First-principles data

compound & symmetry & system & functional & remark & result \\
\hline
non-crystalline In-Ga oxide of metal composition In:Ga = 3:1 & - & O atom (bonded to 4 In; 2.85 Å from the defect) at an O vacancy (charge 0; the missing O was bonded to 4 In; nearest metals In at 1.5 Å, In at 2.2 Å, In at 2.2 Å, In at 2.5 Å and In at 3.7 Å) & DFT (r2SCAN) & such values missed their lab check; a learned potential made the glass & ¹⁷O quadrupole coupling constant (C_Q) -1.93 MHz; electric-field-gradient (EFG) asymmetry η 0.89 \\
initially bare Si0.5Ge0.5(100), with buckled dimers (p(2×2)), after adsorbing 8.2 Cl per nm² & - & 1.23 nm² cell & r²SCAN+rVV10 & a rebuilt layer, which a real surface needn't reach; one random arrangement of the alloy & number of back bonds broken in the simulation cell 13 \\
InP & F-43m, no. 216 & (100) facet, P atom 0.26 Å beneath the outermost atom of a slab with a stepped cut, thickness 20.7 Å, in-plane cell 5.91 Å × 5.91 Å & DFT (r2SCAN) & the clean faces are a reconstruction, which may need heat to form; may depend on the slab's thickness & partial charge from Bader analysis -0.76 e; shortest P-In interatomic distance 2.385 Å \\
Cl-adsorbed Si(111) (θ = 5.2 Cl/nm², clean starting surface: 2×2 with adatoms and rest atoms) & - & removal of one surface atom as SiCl2(g), 1.53 nm² supercell & HSE06//r²SCAN+rVV10 & not checked against measurements; a rebuilt layer, which a real surface needn't reach; an upper bound & removal energy of the most easily removed site found, with surface species providing any ligands 3.31 eV \\